Computed values

Formula, Case, Functional, Remark, Result
pristine Cu(100), "ordered monolayer of the phosphonic acid C6H7O3P (R-PO(OH)2 → RPO3* + H2, R = phenyl), 4.51 molecules per nm², 2 per cell", rev-vdW-DF2, this kind of calculation missed its lab check; such changes were mostly too negative, work function change upon coating -0.14 eV
bare W(110), "ordered monolayer of the sulfonic acid C6H6O3S (R-SO3H → RSO3* + ½ H2, R = phenyl), 3.54 molecules per nm², 1 per cell", optB88-vdW on rev-vdW-DF2 geometries, this kind of calculation missed its lab check; such changes were mostly too negative; noisy by about 0.05 eV, work function change upon coating -3.07 eV
clean monoclinic HfO2(-111), "ordered monolayer of the thiol C6H5F9S (R-SH → RS* + H*, R = 1H,1H,2H,2H-perfluorohexyl, H* on a surface anion), 3.44 molecules per nm², 3 per cell", BEEF-vdW on rev-vdW-DF2 geometries, "this kind of calculation missed its lab check; such changes were mostly too negative; protons moved, so the layer isn't quite the equation's product", "ΔΦ (vacuum level shift, no band bending) 0.24 eV"
pristine α-Al2O3(0001), "ordered monolayer of the thiol C11H24S (R-SH → RS* + H*, R = undecyl, H* on a surface anion), 2.56 molecules per nm², 1 per cell", BEEF-vdW on rev-vdW-DF2 geometries, this kind of calculation missed its lab check; such changes were mostly too negative, "ΔΦ (vacuum level shift, no band bending) 0.27 eV"
pristine Mo(110), "ordered monolayer of the thiol C6H6S (R-SH → RS* + ½ H2, R = phenyl), 4.77 molecules per nm², 2 per cell", rev-vdW-DF2, this kind of calculation missed its lab check; such changes were mostly too negative, work function change upon coating -1.74 eV